Computed values

ordered BeHg$_3$S$_{2.5}$Se$_{1.5}$ (P3m1) was studied in PET-OMat-S+D3(BJ) (machine-learned potential) (remark: without LO-TO splitting), where its maximum zone-center phonon frequency (no LO-TO splitting) equals 625 cm⁻¹.
Pt$_4$In$_3$Sn (I4/mmm) was studied in r²SCAN, where its lowest zone-center optical phonon frequency (negative if imaginary) equals 33.32 cm⁻¹.
AuAg (Pm$\bar{3}$m) was studied in r²SCAN, where its atomic volume equals 17.6 Å3/atom.
CdBi$_2$S$_4$ (R$\bar{3}$m) ([1$\bar{1}$00] axis strained uniaxially by +1.5%) was studied in rev-vdW-DF2, where its atomic volume equals 24.5 Å3/atom.
Within HSE06, TiTe$_3$ (P4/mmm) (biaxial ε$_∥$ = -2%, (110) plane) is found to have a density of states N(E) averaged over approximately E$_F$ ± 0.2 eV of 0.277 states/eV per atom, an electron spin polarization in an energy window around E$_F$ of 14.86 % and a largest local spin magnetic moment μ$_{spin}$ of 1.631 Bohr magnetons.
Within rev-vdW-DF2, Lu$_2$Se$_3$ (R$\bar{3}$m) (in the unit cell of Lu$_2$S$_3$) is found to have an absorption edge at α = 10 μm⁻¹ of 2.075 eV, a reflectivity R(λ = 589 nm) of 34.88 %, a refractive index n (λ = 589 nm) of 3.809, an optical constant k at λ = 589 nm of 0.518, a refractive index n (λ = 193 nm) of 1.990 and an optical constant k at λ = 193 nm of 1.881.
Within PBEsol, Nb$_2$MoIr$_3$Co$_6$ (Pmmm) (biaxial ε$_∥$ = -1.2%, (001) plane) is found to have a density of states N(E) averaged over approximately E$_F$ ± 0.4 eV of 0.833 states/eV per atom, a largest local spin magnetic moment μ$_{spin}$ of 0.000 Bohr magnetons, an energy difference ΔE with respect to the unstrained lattice of 5.568 meV per atom and an average of the two in-plane principal stresses (tension taken as positive) of -5.988 GPa.
Within r²SCAN, GaAl$_2$Sb$_3$ (P3m1) is found to have a C33 of 120.4 GPa, a C44 of 26.35 GPa, a VRH Poisson's ratio of 0.252, a Vickers hardness (empirical model) of 4.922 GPa, a v$_L$ (polycrystal) of 4.617 km s⁻¹ and a transverse wave speed c$_T$ in a polycrystalline solid of 2.657 km s⁻¹.